Computed values

Q: What does r²SCAN give for Sr2SiO3Cl2 (I4/m)?
A: The 298 K rms displacement ⟨u_c²⟩^(1/2) of strontium atoms is 0.118 Å, the root mean square atomic displacement (Sr, ⊥ c, 298 K) is 0.094 Å, the 298 K rms displacement ⟨u_c²⟩^(1/2) of silicon atoms is 0.081 Å, the root mean square atomic displacement (Si, ⊥ c, 298 K) is 0.072 Å, the 298 K rms displacement ⟨u_c²⟩^(1/2) of oxygen atoms is 0.102 Å and the root mean square atomic displacement (O, ⊥ c, 298 K) is 0.094 Å.

Q: What does r²SCAN+rVV10 give for CuAlSnSe4 (I-4) (at 600 K)?
A: The κ_L,a is 2.1 W/mK, the lattice thermal conductivity κ_l in the b direction is 2.1 W/mK and the κ_lat (c axis) is 2.7 W/mK.